Simulation summary

a-InGaZnO4 (low density, 5.53 g/cc), O atom (bonded to 4 In; 3.26 Å from the defect) at an O vacancy holding two H (charge +2; as one H on metal and a hydroxyl; the missing O was bonded to 2 In and 1 Zn; nearest metals In at 2.1 Å, In at 2.1 Å, Zn at 2.6 Å, Zn at 3.6 Å and Zn at 3.6 Å) by LAK on r2SCAN geometries (remark: such values missed their lab check; a learned potential made the glass) → quadrupole coupling C_Q of ¹⁷O 2.60 MHz